Computed values

Calculations on CsAcMo2O8 (I4/m) with r²SCAN yield a self-trapping energy EST for electrons of 0.84 eV, a self-trapped electron level depth of 1.96 eV and an E_CBM − E_level for an electron self-trapped on molybdenum of 1.96 eV.
Calculations on monoclinic Co2Mg3Sm4 (P2/m) with r²SCAN (remark: 4f moments left out; the magnetic order is undecided) yield a magnetic moment per atom of 0.0 μB per atom.
Calculations on CuInSe2 (dopant: Cd, doping density: 10^16/cm³, growth: 900 °C at anion share 1 and Cu share 1) with HSE (33% exact exchange) defect energies with mass action yield a base-10 logarithm of the compensating charge per cubic centimeter of 17.93 and a supersaturation (μ − μ_sat) of -1.13 eV.
Calculations on the (10-10) surface of HfIrSn (P-62m) with r²SCAN yield a surface energy σ of 1.7 J m-2.
Calculations on CoSi2 on Si, type B, 1/3 B in plane 1, doped to 1.5 × 10²⁰ cm⁻³ with our DFT code (PBE) yield a work of separation of 2.65 J m-2, a penetration of EF into the bands of the slab of 0.0018 eV, a log₁₀ ρc (n-type) of -8.04 Ω cm² and a log₁₀ ρc (p-type) of -8.92 Ω cm².
With r²SCAN, we obtain for tetragonal Ga2Rh3Ge5 (I4/mmm) a formation enthalpy of -0.4 eV per atom.
With PET-MAD corrected by r2SCAN, by classical dynamics, we obtain for orthorhombic HfCdTlF7 (Cmcm) (remark: an upper limit) a log₁₀ of the MD-simulated 800 K F self-diffusivity D* (defect-free lattice, DFT-corrected machine-learning potential, may be an upper limit) of -6.40 cm²/s and a log₁₀ of the 800 K F ionic conductivity σ (defect-free lattice, may be an upper limit) of -1.90 log₁₀ of S/cm.
With HSE06+D3, we obtain for monoclinic Hg3PbCaCl12 (C2) a magnetic moment per atom of 0.0 μB per atom.
Calculations on the Zn_Al defect in chalcopyrite lithium aluminum ditelluride with r2SCAN+rVV10, against HSE06's band edges yield an acceptor ionization energy of 0.65 eV and an ionization energy of the deepest defect level, measured from the nearer band edge of 0.65 eV.
Calculations on tetragonal Pt2KGe2 (I4/mmm) with PBE yield a formation enthalpy of -0.4 eV per atom.
With our DFT code (PBEsol), we obtain for Si: silicon with 2 B added and 3 Si removed, in charge state −2, structure ce041b a net change in energy since the start of -0.28 eV.
Calculations on SnS:Na (N_Na = 10^18.4 cm⁻³, T_growth = 375 °C, anion share = 1) with VASP (PBEsol) (remark: in holes, at the solubility limit) yield a log10 doping limit (cm⁻³) of 20.26.
Calculations on monoclinic GaLaCs2S4 (C2) with HSE06 yield a magnetic moment per atom of 0.0 μB per atom.
Calculations on cubic Li4BrCl3 (Pm-3m) with r²SCAN yield a self-trapped hole (STH) binding energy of 0.94 eV and a hole polaron level above the VBM of 2.74 eV.
Calculations on trigonal Cu4NaS4 (P-3m1) with PBE yield a cell volume per atom of 17 Å³ per atom.
Calculations on trigonal CsScMo2O8 (cesium scandium double molybdate) (P-3m1) with r²SCAN yield a theoretical bandgap energy of 4.1 eV.
Calculations on Ga3Al2Ge3Te4 (Pmn21) with r2SCAN+rVV10 yield a magnetic moment per atom of 0.0 μB per atom.
With PBE, we obtain for cubic TcPa (Pm-3m) a cell volume per atom of 20 Å³ per atom.
With RPBE, we obtain for the (131) surface of orthorhombic Cu4RhMg (Cmmm) a C adsorption energy (RPBE) of 2.53 eV.
With r2SCAN+rVV10, we obtain for triclinic AgSbF8 (P-1) a magnetic moment per atom of 0.0 μB per atom.
With r²SCAN, we obtain for CdSb2O4 (C2/m) a theoretical bandgap energy of 2.8 eV.
With HSE06, we obtain for rhombohedral Ti2PbBaO6 (R3m) a theoretical bandgap energy of 3.7 eV.
Calculations on Mg2TiTa3O12 (Cmm2) with r²SCAN (remark: the magnetic order is undecided) yield a magnetic moment per atom of 0.0 μB per atom.
With r2SCAN+rVV10, we obtain for K4ZnP2 (R-3m) a theoretical density of 2.02 g/cm³, a decomposition energy (negative if stable) of -60 meV per atom and a cohesive energy (E_coh) of 2.30 eV per atom.
With r²SCAN, we obtain for the (10-10) surface of hexagonal PdLi2 (P6/mmm) a surface energy σ of 0.7 J m-2.
With r²SCAN, we obtain for hexagonal Bi2Ge3O9 (P63/m) a theoretical smallest direct gap of 3.71 eV.
With r²SCAN, we obtain for orthorhombic AlFeB (Cmcm) a theoretical density of 5.16 g/cm³, a decomposition energy (negative if stable) of 95 meV per atom, a cohesive energy (E_coh) of 5.00 eV per atom and a DOS at the Fermi level of 0.23 per eV per atom.
Calculations on tetragonal Ir2CsSi2 (I4/mmm) with PBE yield a magnetic moment per atom of 0.0 μB per atom.
Calculations on the (10-12) surface of LaPdBi (P63mc) with r2SCAN+rVV10 yield a surface energy σ of 1.0 J m-2.
With r2SCAN+rVV10, we obtain for the (201) surface of orthorhombic BiSCl (bismuth thiochloride) (Pnma) a surface energy σ of 0.3 J m-2.
With r²SCAN, we obtain for the H_i defect in L21 MnRh2Ge a single-atom hydrogen binding energy in the host of -1.04 eV, a partial atomic volume of a single added H atom of 4.0 Å^3 and a ΔM_tot of the cell on adding one H atom of -2.16 μB.
Calculations on hexagonal Ga2W5C4 (P-6m2) with r²SCAN yield a magnetic moment per atom of 0.0 μB per atom.